According to DFT-r2SCAN, Zr2GeSiAsTe in P4/nmm has an atomic volume of 20 Å³/atom.
At the DFT-r2SCAN level, Sc3Sb2Se in Immm shows an atomic volume of 24 Å³/atom.
According to DFT-r2SCAN, Co15Nb16Ge16 in I-43m has an atomic volume of 15 Å³/atom.
At the r²SCAN+rVV10 level, BeZnTe2 in Pna21 shows an atomic volume of 25 Å³/atom.
According to DFT-r2SCAN, Ti10Au4N7 in P-3m1 (no spin) has an atomic volume of 12 Å³/atom.
At the DFT-r2SCAN level, Ti4Cu3LiO12 in Im-3 shows an atomic volume of 10 Å³/atom.
According to DFT-r2SCAN, Hf4Al2N3 in P-3m1 has an atomic volume of 14 Å³/atom.
At the DFT-r2SCAN level, Sc17KSe25 in Cm shows an atomic volume of 26 Å³/atom.
At the DFT-r2SCAN level, LaTlO3 in P63cm shows an atomic volume of 17 Å³/atom.
At the DFT-r2SCAN level, Ca2OTe in P4/nmm shows an atomic volume of 23 Å³/atom.
According to DFT-r2SCAN, Al2Re2GeSi in Amm2 has an atomic volume of 14 Å³/atom.
According to DFT-r2SCAN, Pt7Sc16Ge8 in P1 has an atomic volume of 19 Å³/atom.